Calculated properties

Mg2Ir5B2As (space group P4/mbm) was studied in OFR2, where its DOS within ~0.4 eV of E_F equals 0.258 states/eV per atom. Within r2SCAN+D3(BJ), a 2D sheet of Sn4GeSSe9 (space group Cm, No. 8) (1L) is found to have a ⟨d_NN⟩ of 2.633 Å, a thickness d from the bottommost to the topmost atom of 3.228 Å, a lattice parameter a of 3.769 Å and a lattice parameter b of 32.53 Å. Within vdW-DF3-opt2, ZrNiBi (space group F-43m) is found to have a computed electronic band gap of 0.00 eV. The (100) surface of CaY2As2 (space group P4/mbm, No. 127) (film thickness 11.6 Å) was studied in HISS, where its E_vac − E_F equals 3.56 eV. Within PBEsol, Ba2CaReO6 (space group I4/m, No. 87) is found to have a DOS within ~0.2 eV of E_F of 0.442 states/eV per atom. Within HSE06, Se substituting for As (next to 1 Ca, 3 Y and 2 Zr) in CaY2ZrAs4 (space group P2/m) (1 in 16) (remark: doubtful: it includes the strain energy of another functional's geometry) is found to have a substitutional energy of -1.08 eV. Within PBEsol, a Fe_Ni center (4-fold site) in Ni2Mo3O8 (space group P63mc, No. 186) (1 of 4 replaced) (remark: doubtful: a label or description may not fit the structure that was computed) is found to have a DOS within ~0.4 eV of E_F of 0.357 states/eV per atom, a near-E_F spin polarization of -56.09 %, a net spin magnetization integrated over the cell of 9.999 Bohr magnetons and a maximum local spin moment of 3.609 Bohr magnetons. Within MACE-MPA-0 (machine-learned potential), a vanadium-for-Pd substitution in delta-Pd2Al3 (1 of 18 replaced) is found to have a substitutional energy of 2.29 eV.